compound; space group; case; theory; remark; result
Fe2As2TeSe; P-1; -; PET-OMat-S (machine-learned potential); -; "aggregate shear-wave velocity VS 3.310 km s⁻¹; elastic Debye temperature θD 423.9 K"
Zn7SSe6; Imm2; neutral sulfur antisite on the selenium site (site 2 of 3), supercell size: 28 atoms, reference: pure elements; MACE-MPA-0 (machine-learned potential); -; defect formation energy -0.11 eV
Y2BiTe; R-3m; (11-20)-oriented surface, slab thickness = 10.9 Å; HSE; -; calculated band-gap energy 0.00 eV
Cs4CaF5; I4/m; neutral cesium vacancy, supercell size: 30 atoms, reference: pure elements; GGA-PBEsol; -; defect formation energy 0.27 eV
InAl4BAs6; P3m1; germanium incorporated on the arsenic sublattice (site 4 of 6), 1 out of 24; LDA; doubtful; "net spin magnetization integrated over the cell 0.000 μ_B; highest spin magnetic moment among all atomic sites 0.000 μ_B"
Au5Cu; P4/mmm; -; AM05; -; volume per atom 16.3 Å³/atom
SnSi3C2Ge2; C2; Ga substituting for Si (site 1 of 2), 1 in 18; r²SCAN; -; "lattice parameter a 11.10 Å; lattice constant b 5.104 Å; c lattice constant 5.170 Å; doped-site bond distance d_avg, averaged over the 2 nearest neighbours 2.052 Å; lattice volume change on a per-atom basis 0.596 %"
Mg2Y3Au2AgIn; Amm2; (110)-oriented surface, slab thickness = 5.8 Å; PET-OMat-S (machine-learned potential); -; γ_surf 1.04 J m-2
tantalum dihydride; Fm-3m; (111)-oriented surface, slab thickness = 15.6 Å; TM; -; vacuum work function 4.03 eV
Mg2CdZnSe4; I-42m; (100) surface, 11.8 Å film; HISS; -; ionization potential (IP) 6.98 eV
TiNi2Ga; P4/mmm; -; HSE; -; DOS within ~0.4 eV of EF 0.479 states/eV per atom
Ba3Au2Ge4; C2/m; (001)-oriented surface, slab thickness = 9.0 Å; GGA-PBEsol; -; γ_surf 0.74 J m-2
CaY2Au2CuIn3; Amm2; (110)-oriented surface, slab thickness = 3.6 Å; r2SCAN+SOC; -; vacuum work function 3.18 eV
Mg2NiO3; P-3m1; (11-20)-oriented surface, slab thickness = 8.9 Å; HSE; -; "nearest-neighbor distance averaged over all atoms 2.018 Å; film thickness measured between the outermost atomic centers 7.355 Å; shortest interatomic distance 1.982 Å"
Li12TaBi3O16; R3m; -; GGA-PBEsol; -; electron effective mass m* 0.61 m0
pyrochlore lutetium stannate; -; tantalum incorporated on the lutetium sublattice, 1 out of 8; HSE; -; "calculated widest DOS gap near the Fermi level EF 2.778 eV; calculated HOMO-LUMO energy gap ΔEHL 2.778 eV"